Within DFT (r2SCAN), Tm₂OS₂ (P2₁/c) (temp. 300 K) is found to have a lattice thermal conductivity of 3.8 W m-1 K-1, a lattice thermal conductivity without isotope scattering of 3.8 W m-1 K-1, a κ_ph with boundary scattering for 100 nm grains of 2.5 W m-1 K-1, a lattice thermal diffusivity (D_lat) of 1.9 mm²/s, an isochoric volumetric heat capacity of 1.99 MJ/(m³ K) and a heat-capacity-weighted anharmonic phonon linewidth as a percentage of frequency of 1.6. Measurements on TmPO4 (I41/amd) find a refractive index of 1.678 (at 589 nm, in the basal plane). zircon-type thulium orthophosphate was studied in hybrid DFT (HSE06), where its ion-clamped dielectric constant equals 3.03, its real part of the refractive index equals 1.74, its refractive index anisotropy (Δn) equals 0.091, its sub-gap reflectivity R equals 0.073 and its electronic contribution to the polarizability equals 6.62 Å³ per formula unit. Within DFT (r2SCAN), LiNb₃O₈ (lithium triniobate) (C2/c) is found to have an isochoric specific heat capacity (298 K) of 0.543 kJ/(kg K). Within r2SCAN+U and HSE06, MnScInF6 (P312) is found to have a maximum squared thickness-shear coupling factor of 1.9 %, a maximum effective transverse piezoelectric coefficient e_31,f of 0.28 C m⁻² and an energy-harvesting figure of merit FOM_max of 0.67 GPa. BiCuNiS₃ (P2₁2₁2₁) (temp. 300 K) was studied in DFT (r2SCAN), where its frequency below which phonons contribute 50% of κ_L in 100 nm grains equals 34 cm-1 and its frequency below which phonons contribute 90% of κ_L in 100 nm grains equals 119 cm-1. Sn3Se2S2 (C2/m) was studied in r2SCAN and r2SCAN+rVV10, where its ion-clamped dielectric constant equals 8.33, its ε_ionic equals 8.25, its real part of the refractive index equals 2.89, its refractive index anisotropy (Δn) equals 0.231, its sub-gap reflectivity R equals 0.236 and its electronic contribution to the polarizability equals 33.0 Å³ per formula unit. Rb₃MnF₇ (P4/mbm) was studied in r2SCAN+U and HSE06, where its centre of the most intense infrared absorption band equals 614 cm-1, its integrated IR intensity (strongest peak) equals 1037 km/mol, its total integrated IR intensity equals 2221 km/mol and its highest polar LO phonon frequency equals 676 cm-1. Within r2SCAN+rVV10, MgGa2Te4 (R-3m) (remark: without LO-TO splitting) is found to have a highest Γ-point phonon frequency of 263 cm-1. rhombohedral bismuth iodide (R3̄) was studied in r2SCAN+rVV10, where its minimum Bi–I interatomic distance equals 3.08 Å. Within DFT (r2SCAN), TiRhBi (F4̄3m) is found to have a thermal expansion contribution to the band gap temperature coefficient at 300 K of -0.02 meV/K, a thermal-expansion term of the zero-point band-gap renormalisation of -2 meV and a lattice-expansion term of the band-gap renormalisation at 300 K of -6 meV. Within r2SCAN+SOC, CuPt-ordered InGaAs₂ (R3m) (remark: The undoped crystal's own electrons and holes change the coefficient by 10 μV/K or more up to 10¹⁸ per cm³ at 300 K, up to 10¹⁹ at 600 K and up to 10¹⁹ at 900 K, and the second set's often at heavier doping and lower temperature too. Those values, of which some even have their sign reversed, hang on the gap, and on giving electrons and holes the same relaxation time. r2SCAN usually makes a gap too narrow. HSE06 gives these bands a gap of 0.38 eV) is found to have a S (undoped, 300 K) of -136 μV/K, a S (undoped, 600 K) of -94 μV/K and a S (undoped, 900 K) of -76 μV/K. Within r2SCAN+SOC, positive charge carriers (holes) in Ba₆Te₂Se₃S (C2/m) is found to have a largest ratio of power factor to scattering time at 300 K of 5.6 ×10¹⁰ W/(m K² s), a largest ratio of power factor to scattering time at 600 K of 17 ×10¹⁰ W/(m K² s) and a largest ratio of power factor to scattering time at 900 K of 26 ×10¹⁰ W/(m K² s). NaCo2Mo2O10H3 (C2/m) was studied in r2SCAN+U (remark: has imaginary modes; without LO-TO splitting), where its highest Γ-point phonon frequency equals 3470 cm-1. Ag₃NbSe₂S₂ (Cmm2) was studied in r2SCAN+rVV10 (remark: without LO-TO splitting), where its highest Γ-point phonon frequency equals 386 cm-1. Mg₃HgTe₄ (P4̄3m) was studied in r2SCAN+rVV10 and r2SCAN, where its maximum squared thickness-shear coupling factor equals 1.1 %, its maximum effective transverse piezoelectric coefficient e_31,f equals 0.14 C m⁻² and its energy-harvesting figure of merit FOM_max equals 0.2 GPa. Electron carriers in LiSrAs (Pnma) was studied in r2SCAN+SOC, where its maximum power factor per unit relaxation time (PF/τ) for Seebeck magnitudes ≥ 100 μV/K at 300 K equals 9.9 ×10¹⁰ W/(m K² s). Ag₃Sc₃TiS₈ (R3̄m) was studied in HSE06+SOC, where its intrinsic carrier concentration at 900 K equals 1.7e+16 per cm³. Within DFT (r2SCAN), La6MoO12 (R-3) is found to have an axial strain ε_a (%) at a volume strain of 1% of 0.33 and a Δc/c_0 in percent at a ΔV/V_0 of 1% of 0.35. Within r2SCAN+SOC, ZrPtSi (Pnma) (remark: The undoped crystal's own electrons and holes change the coefficient by 10 μV/K or more up to 10²¹ per cm³ at 300 K, up to 10²¹ at 600 K and up to 10²¹ at 900 K, and the second set's often at heavier doping and lower temperature too. Those values, of which some even have their sign reversed, hang on the overlap, and on giving electrons and holes the same relaxation time. HSE06 gives these bands no gap) is found to have an undoped electrical conductivity over relaxation time at 300 K of 20 ×10¹⁸ per Ω m s, an undoped electrical conductivity over relaxation time at 600 K of 26 ×10¹⁸ per Ω m s and an undoped electrical conductivity over relaxation time at 900 K of 33 ×10¹⁸ per Ω m s. Positive charge carriers (holes) in MgCdTeSe (R3m) was studied in r2SCAN+SOC, where its thermoelectric power at 300 K and a carrier density of 1e+18 cm⁻³ equals 437 μV/K, its thermoelectric power at 300 K and a carrier density of 1e+19 cm⁻³ equals 247 μV/K, its thermoelectric power at 300 K and a carrier density of 1e+20 cm⁻³ equals 90 μV/K and its thermoelectric power at 300 K and a carrier density of 1e+21 cm⁻³ equals 23 μV/K. Within hybrid DFT (HSE06), CaNi(SeO₄)₂ (R3̄) is found to have an ion-clamped dielectric constant of 3.22, a real part of the refractive index of 1.79, a refractive index anisotropy (Δn) of 0.049, a sub-gap reflectivity R of 0.081 and an electronic contribution to the polarizability of 14.7 Å³ per formula unit. Within DFT (r2SCAN), Gd(SeO₃)Cl (Pnma) is found to have a ΔH_f of -2.2 eV/atom. AgPtO₂ (P2/m) was studied in DFT (r2SCAN) (remark: without LO-TO splitting), where its highest Γ-point phonon frequency equals 643 cm-1. CrTiAsO₆ (P3̄1c) (temp. 600 K) was studied in r2SCAN+U, where its lattice thermal conductivity equals 6.5 W m-1 K-1, its lattice thermal conductivity without isotope scattering equals 6.5 W m-1 K-1, its κ_ph with boundary scattering for 100 nm grains equals 4.9 W m-1 K-1, its lattice thermal diffusivity (D_lat) equals 1.7 mm²/s, its isochoric volumetric heat capacity equals 3.82 MJ/(m³ K) and its heat-capacity-weighted anharmonic phonon linewidth as a percentage of frequency equals 3.7. Within r2SCAN+U+rVV10 and HSE06, nchwaningite (Mn₂SiO₃(OH)₂·H₂O) is found to have a stiffness coefficient c11 of 139 GPa, a stiffness coefficient c12 of 49.2 GPa, a stiffness coefficient c13 of 69.7 GPa, a stiffness coefficient c22 of 119 GPa, a stiffness coefficient c23 of 45.1 GPa and a stiffness coefficient c33 of 169 GPa. Within r2SCAN+rVV10, Mg(NO₃)₂·2H₂O (P2₁/c) is found to have an average on-site force constant of Mg of 177 N/m, an average on-site force constant of N of 968 N/m, an average on-site force constant of H of 282 N/m and an average on-site force constant of O of 450 N/m. Within HSE06+SOC, positive charge carriers (holes) in Sr₃Ga₂P₄ (Pnnm) is found to have a largest ratio of power factor to scattering time at 300 K of 5.9 ×10¹⁰ W/(m K² s), a largest ratio of power factor to scattering time at 600 K of 14 ×10¹⁰ W/(m K² s) and a largest ratio of power factor to scattering time at 900 K of 23 ×10¹⁰ W/(m K² s). When ZnO (P63mc) is measured, the static permittivity is 8.5 (300 K). ZnO (zinc(II) oxide) (R3m) was studied in DFT (r2SCAN), where its static ε_r equals 9. Within r2SCAN+rVV10, AgIn₂SbTe₂ (Cmc2₁) is found to have an average on-site force constant of Ag of 58 N/m, an average on-site force constant of In of 98 N/m, an average on-site force constant of Sb of 129 N/m and an average on-site force constant of Te of 93 N/m. Within DFT (r2SCAN), Ca₃Zn₂P₄ (C2/m) is found to have a per-axis rms displacement of Ca atoms from equilibrium at 0 K of 0.052 Å, a per-axis rms displacement of Zn atoms from equilibrium at 0 K of 0.046 Å and a per-axis rms displacement of P atoms from equilibrium at 0 K of 0.052 Å. Within DFT (r2SCAN), Ba₃Ga₃NbSi₂O₁₄ (BNGS) (P321) (temp. 600 K) is found to have a median heat-carrier MFP of 15 nm, a median group velocity v_g of the heat carriers of 2.6 km s⁻¹ and a median lifetime of the phonons responsible for heat conduction of 5.7 ps. mullite-type GdMn₂O₅ was studied in r2SCAN+U, where its average phonon frequency of the Gd atoms equals 138 cm-1, its average phonon frequency of the Mn atoms equals 319 cm-1 and its average phonon frequency of the O atoms equals 457 cm-1.